Computed values

- Ir (space group Fm-3m), (111) cleavage through a layer of substitutional Ga on Ir sites, 3.91 Ga per nm² or 1 per 4 primitive cells of the plane, neutral cell, cut between atomic planes 2.22 Å apart: RPBE on rescaled r2SCAN geometries (remark: not checked against measurements) relaxed W_sep (total for the two surfaces) 3.81 J/m²
- splitting of surface-bound HfHNF into surface-bound HfHF and one nitrogen adatom on the hafnium/nitrogen-terminated (100) face of HfN: harmonic transition-state theory on optB88-vdW//rev-vdW-DF2 (remark: the same calculation in rev-vdW-DF2 missed its lab check on barriers) log10 of the forward rate constant in s⁻¹ at 200 °C -19.4, log10 of the forward rate constant in s⁻¹ at 300 °C -13.8, log10 of the forward rate constant in s⁻¹ at 400 °C -9.8, 300 °C reverse rate constant per site at unit coverages, log10(k/s⁻¹) 7.4
- amorphous Ga-Zn mixed oxide with a molar Ga-to-Zn ratio of 1:2, Ga atom (neighbours O at 1.83, 1.89, 1.91, 1.92 and 2.11 Å; nearest metal Ga at 2.71 Å; 4.63 Å from the defect) at an O vacancy (charge +1; the missing O was bonded to 2 Ga and 1 Zn; nearest metals Zn at 1.4 Å, Ga at 2.1 Å, Ga at 2.5 Å, Ga at 2.7 Å and Ga at 3.3 Å): r2SCAN meta-GGA (remark: not checked against measurements; a learned potential made the glass; this method's Ga and In couplings were 30 to 70% too small in two measured radicals; the isotropic part lacks core polarization; this form is never the stable one in HSE06) isotropic hyperfine coupling a_iso of gallium-69 39.8 MHz, smallest-magnitude ⁶⁹Ga A-tensor principal value 38.9 MHz, gallium-69 principal hyperfine parameter A of intermediate magnitude 39.5 MHz, principal value of A(⁶⁹Ga) with the largest magnitude 41.1 MHz
- beta-Si3N4 (space group P63/m), silicon–oxygen defect pair (Si_N–O_N), charge -1, spin 1/2, on the N site with 3 Si at a mean 1.74 Å and the N site with 3 Si at a mean 1.74 Å, about C1 symmetry, nucleus: Si with 1 O at 1.66 Å, 2 N at 1.73 to 1.75 Å and 1 Si at 2.17 Å, 3.22 Å from the atom with the most spin: r2SCAN on HSE06 geometries (remark: the isotropic part lacks core polarization) ²⁹Si Fermi contact term -35.5 MHz, ²⁹Si anisotropic hyperfine parameter b (with A∥ = a + 2b) -3.94 MHz
- a single In adatom at a close-packed step of Rh(100): transition-state theory on PBEsol (remark: the same calculation in r2SCAN+rVV10 missed its lab check on barriers) Γ_edge per path for hops along the step foot at 25 °C 500000 s⁻¹, Γ_edge per path for hops along the step foot at 100 °C 1.1e+07 s⁻¹, Γ_edge per path for hops along the step foot at 250 °C 3.9e+08 s⁻¹, Γ_edge per path for hops along the step foot at 400 °C 2.8e+09 s⁻¹
- hydrolysis of the Si–O bond in the SiO2 cluster model Si(OH)2F-OSiH3 by H2O in aqueous solution, 1 further explicit water, in pure water, associative path: r2SCAN-D4/SMD//B3LYP-D4 (remark: this method missed its lab check; a structure keeps a stray imaginary mode) relative Gibbs energy of the adduct INT2 (25 °C, separated reactants as zero) 50.1 kJ mol⁻¹
- monoclinic P21/c ZrO2 co-doped with La (6.25%) and Ta (6.25%) on the cation sublattice, clamped to the polar phase's (001) plane at 0% biaxial strain, in its own lowest orientation, one quasi-random Zr28La2Ta2O64 cell: r2SCAN+rVV10 (remark: not checked against measurements) ΔE vs. polar Pca21 film -12.5 meV per formula unit
- rearranged form of fluorinated α-Al2O3(1-102), with terminal F and bridging F, after adsorbing 4.9 HF per nm², reaction HF(g) → HF(surface, split or whole), 1.22 nm² cell: rev-vdW-DF2//r2SCAN+rVV10 (remark: not checked against measurements; a rebuilt layer, which a real surface needn't reach) mean energy change of the reaction on going from zero to this coverage -1.28 eV, avg. reaction energy, initial coverage 3.3 nm⁻², final coverage as stated -0.95 eV
- RuO2 (space group P42/mnm), S migration by the interstitial mechanism: PBEsol on rescaled r2SCAN geometries (remark: not checked against measurements; run without spin, though r2SCAN would give the crystal moments; a lower path may have been missed) E_m (3D diffusion, without ZPE) 1.09 eV, ZPE-corrected 3D migration barrier (ZPE from r2SCAN) 1.02 eV
- excess Be atom in non-crystalline Ta39Al14N47, relaxed from the largest voids, mean over sites: PBEsol on r2SCAN geometries (remark: not checked against measurements; a learned potential made the glass) solution energy with bulk beryllium as the reference state 0.24 eV
- ligand redistribution HfH(CH3O)3(g) + BH3(g) → HfH2(CH3O)2(g) + BH2OCH3(g): PBE0-D3(BJ)//ωB97X-D3(BJ) (remark: not checked against measurements) heat of reaction ΔH at 298 K 25.5 kJ mol⁻¹
- amorphous InGaZnO_x (In/Ga/Zn molar ratio 4/1/1), O atom (bonded to 2 In, 1 Ga and 1 Zn; 2.97 Å from the defect) at an O vacancy with one H 3.2 Å away (charge -1; as H on metal; the missing O was bonded to 2 In, 1 Ga and 1 Zn; the metals nearest to the vacant site are Ga at 1.5 Å, In at 1.9 Å, In at 2.1 Å, Ga at 3.7 Å and In at 3.8 Å): r2SCAN meta-GGA (remark: not checked against measurements; a learned potential made the glass; it may ionize in a larger cell; metals trap two of the electrons, and in HSE06 such forms are almost never as stable as charge +1; includes a lasting rearrangement of the glass; without the cell's charged background, about 0.2 eV higher per unit of positive charge; with the core hole its sign may differ) initial-state O 1s core-level binding energy shift relative to the O average in the defect-free film -0.07 eV, O 1s BE shift (initial state only, same atom, defective minus pristine) -0.05 eV
- an extra Y atom in phosphosilicate glass with one P to eight Si, charge +3, Fermi level at mid-gap, mean over cells' lowest sites: r2SCAN+rVV10 on r2SCAN geometries (remark: not checked against measurements; the glass is a bond-switching model) solution energy with bulk yttrium as the reference state -0.89 eV, dissolution energy with respect to a free Y atom -5.22 eV
- dicobalt hexacarbonyl tert-butylacetylene adsorbed on bare rutile TiO2(110), coverage 0.65 per nm², intact: r2SCAN+rVV10 deformation energy of the substrate 0.12 eV, adsorbate deformation energy 0.06 eV, E_int between the deformed adsorbate and surface -1.47 eV, E_c^nl contribution to E_ads -0.67 eV
- Cl⁻ + MoCl4·py channel in gas-phase DEA to the pyridine adduct MoCl5·py, py: pyridine: PBE0-D3(BJ)//ωB97X-D3(BJ) (remark: not checked against measurements) thermochemical threshold at 0 K -1.67 eV
- amorphous InGaZnO_x (In/Ga/Zn molar ratio 2/3/1), In atom (bonded to 5 O; 3.10 Å from the defect) at interstitial H (charge +1; as a hydroxyl; nearest metals Ga at 2.5 Å, In at 2.6 Å, In at 2.8 Å, In at 2.8 Å and In at 3.1 Å): LAK on r2SCAN geometries (remark: such values missed their lab check, which had only other elements; a learned potential made the glass) QCC C_Q for In-115 -192 MHz
- Si(100)-(2×1) with every dimer capped by one OH and one H, the OH groups aligned on one side of the row, Si atom (bonded to 2 Cl, and to O of the surface) of intact adsorbed SiCl2, coverage 0.85 per nm²: r2SCAN ΔSCF on r2SCAN+rVV10 geometries (remark: its lab check passed, but had no case like this; the surface is metastable, as it has a lower form; at best metastable, as a reacted form is lower) Si 2p3/2 binding energy (referenced to the vacuum level of the adsorbate-free surface, calibrated to one measured line) 106.27 eV, Si 2p3/2 binding energy shift relative to the substrate peak 2.70 eV, Si 2p3/2 initial-state shift vs. the substrate line 1.07 eV, final-state contribution to the Si 2p3/2 core-level shift relative to the substrate peak 1.63 eV
- excess Zr atom in non-crystalline W39Si23N38, relaxed from the largest voids, mean over sites: PBEsol on r2SCAN geometries (remark: not checked against measurements; a learned potential made the glass; the glass settled further at some sites) solution energy with bulk zirconium as the reference state -2.24 eV
- Pd(111) (clean surface), surface Pd atom (bonded to 9 Pd, and to 2 Si of the adsorbate; 0.1 Å above the adsorbate-free surface's top heavy atom) beside reacted Si2H6 (split into 2 × SiH (on Pd) and 4 × H (on Pd)), coverage 0.95 per nm²: PBEsol ΔSCF on r2SCAN+rVV10 geometries (remark: its lab check passed, but had no case like this; other products may be lower) Pd 3d5/2 core-level binding energy relative to E_F (calibrated against one experimental peak) 336.36 eV, Pd 3d5/2 binding energy shift relative to the substrate peak 1.27 eV
- 4H-SiC/SiO2 heterostructure formed on the polar faces, C atom (bonded to 2 H at 1.08 to 1.09 Å and 2 Si at 1.95 to 1.98 Å; bonded to the added H; 0.7 Å into the amorphous SiO2 from the interface at the Si face (0001) of 4H-SiC) at interstitial H (charge 0; spin moment 1 μB; 1.2 Å into the amorphous SiO2 from the interface at the Si face (0001) of 4H-SiC) in a stack: r2SCAN ΔSCF on HSE06 geometries (remark: atoms' shifts narrowly missed their lab check; one small model of the interface; the mean of any spin-split line; includes this model's interface dipole) C 1s CLS vs. the mean BE inside defect-free 4H-SiC 0.30 eV
- an N dangling bond (backed by three Ga) with Se in place of the N near the interface of Al2O3 on GaN(0001), 1.2 Å into the GaN from interface 2, the N face, (000-1), of GaN against Al2O3: HISS (remark: one site in one model; shallow levels aren't counted) defect charge q stable over the whole GaN bandgap 0.00 e
- oxygen vacancy near the interface between Al2O3 and As-terminated In0.5Ga0.5As(001), 1.8 Å into the amorphous Al2O3 from interface 1, the upper As-terminated (001) face of In0.5Ga0.5As against Al2O3, total charge +2, reaction: H in the O vacancy + H on a nearby anion → the vacancy + H2: HSE06 + transition-state theory with a kT/h prefactor (remark: one path at one site in one model; the H2 is bound to the site; the reactants have a lower arrangement; not checked against measurements) log10 k_f (k_f in s⁻¹, ZPE-corrected) at 125 °C 7.1, log10 k_f (k_f in s⁻¹, ZPE-corrected) at 400 °C 9.7
- H_i near a-SiO2 on β-Ga2O3(010), 0.6 Å into the amorphous SiO2 from interface 2, bonded to 1 O at charge +1, bonded to 1 Ga at charge -1, Fermi level at the VBM of β-Ga2O3, against H2 molecules: r2SCAN meta-GGA (remark: one site in one model; not checked against measurements) E_form(q = +1) -3.40 eV, E_form(q = 0) 1.58 eV, E_form(q = -1) 2.70 eV
- gaseous SiClBrI, name: bromochloroiodosilyl radical: binary-encounter-Bethe (BEB) theory on G0W0 levels//ωB97X-D3(BJ) (remark: not checked against measurements) ionization rate constant K_iz for Maxwellian electrons at T_e = 2 eV 6.2e-16 m³/s, ionization rate constant K_iz for Maxwellian electrons at T_e = 3 eV 4.8e-15 m³/s, ionization rate constant K_iz for Maxwellian electrons at T_e = 5 eV 2.9e-14 m³/s, ionization rate constant K_iz for Maxwellian electrons at T_e = 10 eV 1.3e-13 m³/s
- the gas-phase ligand exchange ScHCl2 + AlH3 → ScH2Cl + AlH2Cl: collision-limit rate theory on CCSD(T)//ωB97X-D3(BJ) (remark: not checked against measurements; no saddle was found, and the real rate may be far lower; the pair may be trapped as a complex) base-10 logarithm of an upper limit to the limiting high-pressure rate constant k_∞ in cm³ molecule⁻¹ s⁻¹ at 100 °C -18.3, base-10 logarithm of an upper limit to the limiting high-pressure rate constant k_∞ in cm³ molecule⁻¹ s⁻¹ at 200 °C -16.2, base-10 logarithm of an upper limit to the limiting high-pressure rate constant k_∞ in cm³ molecule⁻¹ s⁻¹ at 300 °C -14.8, base-10 logarithm of an upper limit to the limiting high-pressure rate constant k_∞ in cm³ molecule⁻¹ s⁻¹ at 400 °C -13.8
- an NbOI2-type monolayer of NbOI2, at +4% strain along the metal-oxygen chain axis with the other axis held, in a form with no polar shift, on the polar form's lattice: r2SCAN meta-GGA (remark: not checked against measurements) energy difference ΔE (this structure minus the polar one) 434.67 meV per 8-atom cell
- SiO2(101) (α-cristobalite, 4.9 single silanols/nm²), loss peak (mostly the O-H stretch of OH bonded to Ge) in the infrared difference spectrum (after less before, reacting groups only, field normal to the surface, 20 cm-1 line width) of the step Ge-O-H* + HfCl4 → Ge-O-HfCl3* + HCl (earlier: GeCl4 binds at O-H and loses Cl as HCl, then H2O replaces the grafted group's Cl with OH, releasing HCl (three times)), 1.6 nm² cell: r2SCAN+rVV10 (remark: not checked against measurements; the product may have lower forms) per-cell reduction in infrared intensity I_IR, from peak height as a single-line equivalent 62 km/mol
- c-BN, manganese incorporated on the boron sublattice (Mn_B), charge 0, spin 2, about D2d symmetry, nucleus: N with 3 B at 1.50 to 1.54 Å and 1 Mn at 1.81 Å, 1.81 Å from the atom with the most spin, mean of 4 alike: HSE06 hybrid DFT (remark: the ground state is unsure) principal component of A(¹⁴N) with the smallest absolute value -0.70 MHz, principal component of A(¹⁴N) with the second-largest magnitude 1.02 MHz, ¹⁴N HFC tensor principal value of greatest magnitude -1.93 MHz, core-polarization correction to the ¹⁴N Fermi-contact hyperfine coupling -0.40 MHz
- otherwise clean Si(001)-2×1, with its top three layers of Ge, reaction Cl* + H* → HCl(g) (recombinative desorption) at the two atoms of one dimer (Ge-Cl and Ge-H), 2.36 nm² cell: r2SCAN+rVV10 (remark: not checked against measurements) E_rxn, adsorbed final state, no desorption 1.59 eV, E_des (product) 0.32 eV
- an isolated pair of neutral Ta and Pb atoms, lowest electronic state found, head-on collision, by centre-of-mass energy: scalar-relativistic MP2 (remark: not checked against measurements) distance of closest approach at 300 eV 1.029 angstrom
- amorphous InGaZnO_x (In/Ga/Zn molar ratio 1/4/1), 11 O atoms (those within 4 Å of the defect) at interstitial H (charge -1; as H on metal; nearest metals Ga at 1.8 Å, In at 1.9 Å, Ga at 2.8 Å, Ga at 3.0 Å and Zn at 3.2 Å): r2SCAN meta-GGA (remark: not checked against measurements; a learned potential made the glass; usually not the lowest form at this charge; without the cell's charged background, about 0.2 eV higher per unit of positive charge) initial-state contribution to the mean oxygen 1s binding-energy shift from the same atoms in the absence of the defect -0.24 eV
- freestanding (001)-oriented Hf0.5Zr0.5O2 thin film 6 cation layers thick, cut from the ferroelectric orthorhombic Pca2_1 phase, polar axis c, Hf and Zr in alternate planes, with 2 × (O added as a peroxide) on each face per 26 Å² cell, faces named by its polarization as cut: LDA on r2SCAN+rVV10 geometries (remark: not checked against measurements; the film left that phase as it relaxed, and what it became depends on the search; rough, as the bare film leaves this phase) chemisorption energy per O from O2 as a peroxo species on the bare film (negative when favoured) -0.100 eV